Computed values

DFT-r2SCAN predicts that inverse perovskite InEr3N has a ΔR between polarizations at 555 nm of 0 points.